Compound	Symmetry	Case	Functional	Remark	E_surf [J/m2]
HfO4Sn	I41md, #109	(110) slab, 4.8 Å film	LAK	doubtful: it includes the strain energy of another functional's geometry	1.53
PtPdGe2	Pmc21	(010) surface, 6.2 Å film	r²SCAN	doubtful: it includes the strain energy of another functional's geometry	1.68
Cl2KTl	P-3m1, #164	(10-10) slab, 7.5 Å film	LDA	doubtful: it includes the strain energy of another functional's geometry	0.21
O4RuV	Cmmm, #65	(100) slab, 9.8 Å film	GGA-PBE	doubtful: it includes the strain energy of another functional's geometry	0.89
antiferrodistortive strontium titanate	-	(100) slab, 8.2 Å film	SevenNet-l3i5 (machine-learned potential)	-	0.98
TaWSi4	C2/m	(100) surface, 16.0 Å film	r²SCAN	doubtful: it includes the strain energy of another functional's geometry	2.28
Rb2PtS2	Immm	(100) surface, 3.7 Å film	GGA-PBE	-	0.49
Pt3Se4Te2	C2/m, #12	(010) slab, 3.9 Å film	LDA	doubtful: it includes the strain energy of another functional's geometry	0.61
AuPdSn8	C222, #21	(010) slab, 11.6 Å film	GGA-PBE	doubtful: it includes the strain energy of another functional's geometry	0.37
PdPt5Si3	C2, #5	(100) slab, 18.4 Å film	PET-OMat-S (machine-learned potential)	-	1.28
alpha-quartz germanium dioxide	P3221, #154	(0001) slab, 7.6 Å film	r²SCAN	-	1.03
Al8Co3	C2/m, #12	(100) slab, 8.0 Å film	r²SCAN	doubtful: it includes the strain energy of another functional's geometry	1.17